Simulation summary

According to MACE-MPA-0 (machine-learned potential), MnRh2Sb (I4/mmm) has a C44 of 69.28 GPa, a polycrystalline Poisson's ratio ν (Hill average) of 0.368, a v_L (polycrystal) of 4.895 km s⁻¹, a transverse sound velocity v_t of the polycrystalline aggregate of 2.236 km s⁻¹ and a Debye temperature from elastic constants of 299.2 K.
According to PET-OMat-S (machine-learned potential), HfZr2Ti5N8 (R3m) has a C44 of 165.2 GPa and a polycrystalline Poisson's ratio ν (Hill average) of 0.261.
At the SevenNet-0 (machine-learned potential) level, Mg4Zn3NiO8 (P3m1) shows a C44 of 39.03 GPa, a max. Γ phonon freq. (computed cell) of 521.5 cm-1, a polycrystalline Poisson's ratio ν (Hill average) of 0.351, a v_L (polycrystal) of 6.413 km s⁻¹, a transverse sound velocity v_t of the polycrystalline aggregate of 3.071 km s⁻¹ and a Debye temperature from elastic constants of 446.2 K.
According to SevenNet-0 (machine-learned potential), SrPdAs (Cmcm) has a C44 of 18.24 GPa, a polycrystalline Poisson's ratio ν (Hill average) of 0.346, a v_L (polycrystal) of 3.799 km s⁻¹, a transverse sound velocity v_t of the polycrystalline aggregate of 1.843 km s⁻¹ and a Debye temperature from elastic constants of 213.4 K.
According to PET-OMat-S (machine-learned potential), MnCo3Ga4 (P4/mmm) has a C44 of 92.39 GPa, a polycrystalline Poisson's ratio ν (Hill average) of 0.308, a v_L (polycrystal) of 5.228 km s⁻¹, a transverse sound velocity v_t of the polycrystalline aggregate of 2.752 km s⁻¹ and a Debye temperature from elastic constants of 396.4 K.
At the r2SCAN level, ordered Mg0.5Hg0.25Zn0.25S (I-42m) shows a C44 of 31.68 GPa, a polycrystalline Poisson's ratio ν (Hill average) of 0.345, a v_L (polycrystal) of 4.785 km s⁻¹, a transverse sound velocity v_t of the polycrystalline aggregate of 2.330 km s⁻¹ and a Debye temperature from elastic constants of 275.6 K.
At the PET-MAD-S 1.6 (machine-learned potential) level, Pt2CuGa (I4/mmm) shows a C44 of 74.70 GPa, a polycrystalline Poisson's ratio ν (Hill average) of 0.339, a v_L (polycrystal) of 4.228 km s⁻¹, a transverse sound velocity v_t of the polycrystalline aggregate of 2.088 km s⁻¹ and a Debye temperature from elastic constants of 289.9 K.
According to PET-MAD-S 1.6 (machine-learned potential), Sc5Ag4Al (P4/mmm) has a C44 of 54.25 GPa, a polycrystalline Poisson's ratio ν (Hill average) of 0.290, a v_L (polycrystal) of 4.728 km s⁻¹, a transverse sound velocity v_t of the polycrystalline aggregate of 2.572 km s⁻¹ and a Debye temperature from elastic constants of 315.2 K.
At the PBEsol level, aluminum sulfide (I41md) shows a C44 of 20.84 GPa, a polycrystalline Poisson's ratio ν (Hill average) of 0.246, a v_L (polycrystal) of 5.157 km s⁻¹, a transverse sound velocity v_t of the polycrystalline aggregate of 2.994 km s⁻¹ and a Debye temperature from elastic constants of 345.0 K.
According to PET-OMat-S+D3(BJ) (machine-learned potential), VTe2H (R3m) has a C44 of 23.01 GPa and a polycrystalline Poisson's ratio ν (Hill average) of 0.251.
At the PET-OMat-S (machine-learned potential) level, MgZn2WN4 (I-42m) shows a C44 of 78.02 GPa, a polycrystalline Poisson's ratio ν (Hill average) of 0.302, a v_L (polycrystal) of 5.740 km s⁻¹, a transverse sound velocity v_t of the polycrystalline aggregate of 3.055 km s⁻¹ and a Debye temperature from elastic constants of 434.8 K.
At the MACE-MPA-0 (machine-learned potential) level, RbAg3Te2 (C2/m) shows a C44 of 8.84 GPa, a polycrystalline Poisson's ratio ν (Hill average) of 0.271, a v_L (polycrystal) of 2.035 km s⁻¹, a transverse sound velocity v_t of the polycrystalline aggregate of 1.140 km s⁻¹ and a Debye temperature from elastic constants of 112.1 K.
According to MACE-MPA-0 (machine-learned potential), Fe3Co2 (I4/mmm) has a C44 of 143.0 GPa, a polycrystalline Poisson's ratio ν (Hill average) of 0.286, a v_L (polycrystal) of 6.618 km s⁻¹, a transverse sound velocity v_t of the polycrystalline aggregate of 3.620 km s⁻¹ and a Debye temperature from elastic constants of 529.2 K.
According to SevenNet-0 (machine-learned potential), CoNi2InSb (P-6m2) has a C44 of 24.30 GPa, a polycrystalline Poisson's ratio ν (Hill average) of 0.400, a v_L (polycrystal) of 4.489 km s⁻¹, a transverse sound velocity v_t of the polycrystalline aggregate of 1.832 km s⁻¹ and a Debye temperature from elastic constants of 246.6 K.
According to MACE-MPA-0+D3(BJ) (machine-learned potential), antimony selenobromide (P3m1) has a C44 of 8.79 GPa and a polycrystalline Poisson's ratio ν (Hill average) of 0.279.
According to PET-OMat-S (machine-learned potential), YMnPdSi2 (I-4m2) has a C44 of 65.19 GPa, a polycrystalline Poisson's ratio ν (Hill average) of 0.213, a v_L (polycrystal) of 5.076 km s⁻¹, a transverse sound velocity v_t of the polycrystalline aggregate of 3.067 km s⁻¹ and a Debye temperature from elastic constants of 394.5 K.
According to SevenNet-0 (machine-learned potential), Rh5Zn (P4/mmm) has a C44 of 59.94 GPa, a polycrystalline Poisson's ratio ν (Hill average) of 0.387, a v_L (polycrystal) of 4.784 km s⁻¹, a transverse sound velocity v_t of the polycrystalline aggregate of 2.056 km s⁻¹ and a Debye temperature from elastic constants of 284.9 K.
According to PET-OMAD-S (machine-learned potential), Sc3Ru2Ga (P4/mmm) has a C44 of 55.22 GPa, a polycrystalline Poisson's ratio ν (Hill average) of 0.283, a v_L (polycrystal) of 5.378 km s⁻¹, a transverse sound velocity v_t of the polycrystalline aggregate of 2.957 km s⁻¹ and a Debye temperature from elastic constants of 384.2 K.
At the PBEsol level, CdHg4Te5 (I-4m2) shows a C44 of 19.96 GPa, a polycrystalline Poisson's ratio ν (Hill average) of 0.353, a v_L (polycrystal) of 2.852 km s⁻¹, a transverse sound velocity v_t of the polycrystalline aggregate of 1.360 km s⁻¹ and a Debye temperature from elastic constants of 139.6 K.
At the PET-OMat-S (machine-learned potential) level, Hf3Ti3VN7 (R3m) shows a C44 of 169.9 GPa and a polycrystalline Poisson's ratio ν (Hill average) of 0.259.
According to PET-OMat-S (machine-learned potential), Ti3PdNi2 (P4/mmm) has a C44 of 55.76 GPa, a polycrystalline Poisson's ratio ν (Hill average) of 0.424, a v_L (polycrystal) of 4.885 km s⁻¹, a transverse sound velocity v_t of the polycrystalline aggregate of 1.776 km s⁻¹ and a Debye temperature from elastic constants of 247.6 K.
According to MACE-MPA-0 (machine-learned potential), Co2ZnSn4 (R-3m) has a C44 of 36.48 GPa, a polycrystalline Poisson's ratio ν (Hill average) of 0.295, a v_L (polycrystal) of 4.088 km s⁻¹, a transverse sound velocity v_t of the polycrystalline aggregate of 2.204 km s⁻¹ and a Debye temperature from elastic constants of 272.0 K.
At the MACE-MPA-0 (machine-learned potential) level, MgLa3Y2 (P4/mmm) shows a C44 of 30.33 GPa, a polycrystalline Poisson's ratio ν (Hill average) of 0.276, a v_L (polycrystal) of 3.278 km s⁻¹, a transverse sound velocity v_t of the polycrystalline aggregate of 1.824 km s⁻¹ and a Debye temperature from elastic constants of 186.9 K.
At the PET-MAD-S 1.6 (machine-learned potential) level, ordered K0.5Rb0.5PtF6 (R-3m) shows a C44 of 5.15 GPa, a max. Γ phonon freq. (computed cell) of 626.3 cm-1, an energy of mixing ΔE_mix (reference states: RbPtF6 and KPtF6, both in space group R-3m) of 0.866 meV/atom, a polycrystalline Poisson's ratio ν (Hill average) of 0.314, a v_L (polycrystal) of 2.626 km s⁻¹ and a transverse sound velocity v_t of the polycrystalline aggregate of 1.367 km s⁻¹.
At the PET-OMAD-S (machine-learned potential) level, BePbSb2 (I-42d) shows a C44 of 28.13 GPa, a max. Γ phonon freq. (computed cell) of 494.1 cm-1, a polycrystalline Poisson's ratio ν (Hill average) of 0.303, a v_L (polycrystal) of 3.340 km s⁻¹, a transverse sound velocity v_t of the polycrystalline aggregate of 1.775 km s⁻¹ and a Debye temperature from elastic constants of 193.2 K.
At the SevenNet-0 (machine-learned potential) level, Rh4PdAl5 (P4/mmm) shows a C44 of 57.96 GPa, a polycrystalline Poisson's ratio ν (Hill average) of 0.393, a v_L (polycrystal) of 5.633 km s⁻¹, a transverse sound velocity v_t of the polycrystalline aggregate of 2.363 km s⁻¹ and a Debye temperature from elastic constants of 332.2 K.
According to EAM (force field), Fe3CoPt4 (P4/mmm) has a C44 of 90.31 GPa, a polycrystalline Poisson's ratio ν (Hill average) of 0.375, a v_L (polycrystal) of 4.279 km s⁻¹, a transverse sound velocity v_t of the polycrystalline aggregate of 1.915 km s⁻¹ and a Debye temperature from elastic constants of 274.6 K.
At the PET-OMat-S (machine-learned potential) level, BaZnTiSe4 (P4/nbm) shows a C44 of 12.36 GPa, a polycrystalline Poisson's ratio ν (Hill average) of 0.268, a v_L (polycrystal) of 3.088 km s⁻¹, a transverse sound velocity v_t of the polycrystalline aggregate of 1.740 km s⁻¹ and a Debye temperature from elastic constants of 184.5 K.
At the MEAM (force field) level, Ca3Mg4 (I4/mmm) (remark: doubtful: it relaxed to a cell whose proportions differ from the given one's by over 8%) shows a C44 of 19.71 GPa and a polycrystalline Poisson's ratio ν (Hill average) of 0.277.
At the MACE-MPA-0 (machine-learned potential) level, Mg7Pd2Ag (P3m1) shows a C44 of 18.27 GPa, a polycrystalline Poisson's ratio ν (Hill average) of 0.321, a v_L (polycrystal) of 4.279 km s⁻¹, a transverse sound velocity v_t of the polycrystalline aggregate of 2.198 km s⁻¹ and a Debye temperature from elastic constants of 267.0 K.
At the MACE-MPA-0 (machine-learned potential) level, TiMoVO6 (P42nm) (remark: doubtful: it relaxed to a cell whose proportions differ from the given one's by over 8%) shows a C44 of 78.41 GPa, a polycrystalline Poisson's ratio ν (Hill average) of 0.332, a v_L (polycrystal) of 8.197 km s⁻¹, a transverse sound velocity v_t of the polycrystalline aggregate of 4.109 km s⁻¹ and a Debye temperature from elastic constants of 615.2 K.
At the SG4 level, indium monoxide (I4/mmm) shows a C44 of 21.55 GPa and a polycrystalline Poisson's ratio ν (Hill average) of 0.390.